DFT results

revTPSS run on α-VIr (space group Cmmm) finished: net magnetization = 0.0 μB per atom
optB88-vdW run on scacchite (MnCl₂) (remark: in its own antiferromagnetic order) finished: net magnetization = 0.0 μB per atom
DFT (PBEsol) run on A-type Ce₂O₃ finished: net magnetization = 0.4 μB per atom
PBE+D3 run on Si3 Ti5 (space group P6₃/mcm, No. 193) finished: net magnetization = 0.0 μB per atom
SCAN run on Ge1 Ru2 V1 (space group Fm3̄m, No. 225) (remark: in its own antiferromagnetic order) finished: net magnetization = 0.0 μB per atom
revPBE+D3 run on rock-salt TiN (space group Fm-3m) finished: net magnetization = 0.0 μB per atom
vdW-DF3-opt2 run on AlB2-type UB₂ finished: net magnetization = 0.0 μB per atom
PBE+D3 run on CuAl2-type FeGe₂ (remark: in its own antiferromagnetic order) finished: net magnetization = 0.0 μB per atom
optB86b-vdW run on Ho1 Ir1 (space group Pm3̄m, No. 221) (remark: 4f moments left out) finished: net magnetization = 0.0 μB per atom
PBE+D3 run on Hf1 Mo2 (space group Fd3̄m, No. 227) finished: net magnetization = 0.0 μB per atom
revPBE run on rock-salt VN (space group Fm3̄m, No. 225) (remark: in its own antiferromagnetic order) finished: net magnetization = 0.0 μB per atom
DFT (PBEsol) run on Ni (space group Fm3̄m, No. 225) finished: net magnetization = 0.6 μB per atom [observed: saturation moment per atom 0.6 μB (bulk value)]